DFT results

1. GaP (gallium phosphide), (110) slab, d_slab = 7.7 Å: r2SCAN meta-GGA computed min. direct gap 2.139 eV; vs lab value: bulk GaP (zincblende, F-43m): smallest direct gap = 2.78 eV (300 K)
2. HfZrN2 (I41/amd): DFT (PBEsol) N(E) within ~0.4 eV of EF 0.309 states/eV per atom
3. NaCrSe2 (R-3m), (11-20) surface, 7.3 Å film: DFT (PBE) (remark: doubtful: it includes the strain energy of another functional's geometry) γ_surf 0.66 J/m^2
4. In5N2P3 (Imm2): DFT (PBEsol) (remark: without LO-TO splitting) top zone-centre optical mode 493 1/cm
5. MoPt2-type VNi2(010) surface, d_slab = 8.8 Å: DFT (PBEsol) γ_surf 3.26 J/m^2
6. Cs3Rb3Cl3IBr2 (Cmm2): DFT (PBEsol) ΔHf -1.88 eV per atom
7. NbW3S8 (Pmm2), neutral W vacancy (site 2 of 3), 24-atom cell: GFN1-xTB (tight binding) N(E) within ~0.4 eV of EF 0.402 states/eV per atom
8. β-germanium nitride, neutral vacant nitrogen site (site 2 of 2), supercell size: 28 atoms, chemical potential limit: Ge-rich: DFT-LDA (remark: doubtful: it includes the strain energy of another functional's geometry) formation energy 2.72 eV